Simulation summary

compound  space group  case  functional  remark  result
PH<sub>4</sub>F  No. 216  -  r2SCAN+rVV10  -  calculated energy gap 4.22 eV
BeSnP<sub>2</sub>  No. 115  -  HSE06 with spin-orbit coupling where it matters, over all directions  -  m<sub>e</sub>* 0.28 m0
B2PS  P-3m1  -  MPB, on r2SCAN with the gap of HSE06  the shortest wavelength that was tried  shortest wavelength with anomalous dispersion in a waveguide 831 nm
BPH<sub>4</sub>  No. 144  -  r2SCAN+rVV10  -  mean atomic volume 11.4 Å³/atom
NiPd<sub>3</sub>O<sub>6</sub>  No. 26  -  r2SCAN+U, with independent particles  -  extinction coefficient k of the film at 365 nm 1.90; 365 nm refractive index (RI) of the film 2.46
LiAlGe6  P-1  -  HSE06  -  calculated direct gap E<sub>g</sub>^dir 0.85 eV
zinc silicate (Zn<sub>2</sub>SiO<sub>4</sub>)  No. 122  temperature: 300  r2SCAN  -  lattice thermal conductivity along the c axis at room temperature (BTE, r2SCAN) 11.00 W/(m K); κ<sub>lat</sub>/α<sub>linear</sub> (r2SCAN, 300 K) 4.62 MW/m
MgSnO<sub>2</sub>F<sub>2</sub>  No. 51  -  HSE06  -  calculated direct gap E<sub>g</sub>^dir 3.47 eV
AgMg<sub>2</sub>GaSe<sub>4</sub>  No. 121  -  r2SCAN+rVV10  -  volumetric mass density 4.46 g/cm^3; energy relative to the most stable decomposition products 17 meV per atom; cohesive energy 3.56 eV/atom
Ag3HgPO4  C2  carriers: holes  HSE06  -  m<sub>h</sub>* in the lightest direction (HSE06) 0.08 m0; HSE06-calculated hole mass m<sub>h</sub> along the highest-mass direction 1.84 m0; assured valence-band density of states effective mass at the HSE06 level 0.50 m0; hole Fermi surface complexity factor (HSE06) 3.3; assured valence-band Fermi surface complexity factor N<sub>v</sub>*K* from HSE06 3.3; HSE06 minimum direct VB1–VB2 splitting near the VBM 1.61 eV
(110) Ta<sub>2</sub>GeSi<sub>3</sub> surface  No. 99  -  r2SCAN  -  surface formation energy 2.09 J/m²
Nb<sub>3</sub>WTe<sub>6</sub>Se<sub>2</sub>  No. 44  -  vdW-DF3-opt2  -  net magnetization 0.00 Bohr magnetons per atom
FeGa<sub>2</sub>(PO<sub>4</sub>)<sub>3</sub>  No. 63  -  r2SCAN+U  -  volumetric mass density 4.23 g/cm^3; energy relative to the most stable decomposition products 22 meV per atom
CaAu2  Imma  -  r2SCAN  -  r2SCAN electron-phonon resistivity at room temperature in the lowest-resistivity direction 10.02 μΩ cm; resistivity anisotropy ρ<sub>max</sub>/ρ<sub>min</sub> (r2SCAN) 1.88; Ziman resistivity ρ<sub>e</sub>-ph at T = 77 K (r²SCAN) 2.91 μΩ cm; r2SCAN phonon-limited TCR at room temperature 0.341 % per K; Drude relaxation time at room temperature (r2SCAN) 13.2 fs; r2SCAN plasma frequency 5.36 eV
Cu<sub>4</sub>ZrSe<sub>4</sub>  No. 160  -  HSE06  -  calculated energy gap 0.91 eV
Ra<sub>2</sub>PbTiO<sub>6</sub>  No. 99  -  r2SCAN  -  formation energy -2.57 eV/atom